DFT results

Task: estimate the r2SCAN+D3(BJ) result for H3F2 (P1) (under 6 GPa pressure).
Answer: lowest ω_opt(Γ) (< 0 if imaginary) 76.38 1/cm

Task: estimate the DFT-PBEsol result for Mo2NbZrN4 (Pmm2).
Answer: lowest ω_opt(Γ) (< 0 if imaginary) 174.6 1/cm, electron-phonon coupling constant λ 0.297 and mean free path of electrons at 300 K 7.210 nm

Task: estimate the MACE-MPA-0 (machine-learned potential) result for Mo2Ti2C3 (C2/m).
Answer: lowest ω_opt(Γ) (< 0 if imaginary) 159.7 1/cm

Task: estimate the DFT (LDA) result for lithium gallium selenide (LiGaSe2) (I-42d).
Answer: lowest ω_opt(Γ) (< 0 if imaginary) 65.35 1/cm

Q: What does DFT (r2SCAN) give for PdCsO6Cl (P312)?
A: The lowest ω_opt(Γ) (< 0 if imaginary) is 53.07 1/cm.

Task: estimate the PET-MAD-S 1.6 (machine-learned potential) result for ZnTa (P4/mmm).
Answer: lowest ω_opt(Γ) (< 0 if imaginary) 158.0 1/cm

Task: estimate the r2SCAN+D3(BJ) result for Hf2TiSe3Te3 (P3m1) (+4.5% uniaxial strain along [11-20]).
Answer: lowest ω_opt(Γ) (< 0 if imaginary) 16.93 1/cm

Task: estimate the DFT-PBEsol result for Cd4Cu4As3P (I4mm).
Answer: lowest ω_opt(Γ) (< 0 if imaginary) 38.36 1/cm